O diffusion along the Σ5 (310)[001] symmetric tilt grain boundary in bcc W | DFT-r2SCAN (remark: this method missed its lab check) | segregation energy relative to the most stable site in bulk W (negative = favourable): -2.74 eV